- orthorhombic perovskite calcium iridate, (001)-oriented surface, 7.9 Å film: r²SCAN surface energy γ 1.7 J/m2
- ordered Hg₀.₆Zn₀.₄Te in Imm2, (100)-oriented surface, 6.7 Å film: r²SCAN surface energy γ 0.2 J/m2
- CaLa₄Au₅ in P4/mmm, (110)-oriented surface, 10.4 Å film: r²SCAN surface energy γ 0.8 J/m2
- Sc₄WRu₅ in P4/mmm, (110)-oriented surface, 4.4 Å film: PBEsol surface energy γ 2.1 J/m2
- Cs₂BaCd₂O₄ in C2/m, (010)-oriented surface, 5.9 Å film: PBEsol surface energy γ 0.4 J/m2
- Zr₂TiZn₃ in P4/mmm, (101)-oriented surface, 12.2 Å film: PBEsol surface energy γ 2.1 J/m2
- Heusler TiCu₂Al, (110)-oriented surface, 6.3 Å film: r²SCAN surface energy γ 2.0 J/m2
- Mn₂FeGe in F4̄3m, (110)-oriented surface, 8.0 Å film: HSE06 (remark: doubtful: it includes the strain energy of another functional's geometry) surface energy γ 0.8 J/m2
- YPt₂Al in R3̄m, (112̄0)-oriented surface, 6.5 Å film: optB88-vdW (remark: doubtful: it includes the strain energy of another functional's geometry) surface energy γ 1.6 J/m2
- AuIn₄Sb in R3̄m, (112̄0)-oriented surface, 9.2 Å film: HSE12s (remark: doubtful: it includes the strain energy of another functional's geometry) surface energy γ 0.4 J/m2
- Rb₃BAs₂ in C2/c, (110)-oriented surface, 13.0 Å film: HSE06 surface energy γ 0.2 J/m2
- Zr₃As₂ in Pnma, (001)-oriented surface, 10.1 Å film: HSE06 (remark: doubtful: it includes the strain energy of another functional's geometry) surface energy γ 1.9 J/m2